{"compound": "rubidium copper cadmium oxide RbCuCdO₂", "space_group": "P2/c", "method": "r2SCAN shifted to the HSE06 gap", "refractive index at 589 nm nearly normal to the bc plane": 1.96, "real part of the refractive index for E ∥ b at 589 nm": 2.05, "refractive index (589 nm, 4° from c)": 2.18}
{"compound": "C1 Ca2 Mo2 Si2", "space_group": "C2/m", "method": "r2SCAN", "avg. Im ε_inter for λ from 800 to 2500 nm": 22}
{"compound": "yttrium sulfide Y₃S₄", "space_group": "Cmmm", "method": "r2SCAN", "computed energy gap [eV]": 0.00}
{"compound": "titanium aluminum carbide Ti₃AlC₄", "space_group": "Pm3̄m", "method": "r2SCAN", "modulus of rigidity (G) [GPa]": 155, "Young's modulus E [GPa]": 385, "transverse contraction ratio": 0.24, "density ρ [g/cm³]": 4.52, "K [GPa]": 246, "universal anisotropy index A^U": 0.05}